Computed values

Calculations on Cl at the Cu Σ3 (112)[1$\bar{1}$0] symmetric tilt GB (fcc) (solute replacing Cu at 3.2 Å from the GB plane, coverage of 1 atom per 0.63 nm²) with r²SCAN (remark: this method missed its lab check) yield a segregation energy from a substitutional site in bulk Cu (negative if bound) of -0.41 eV.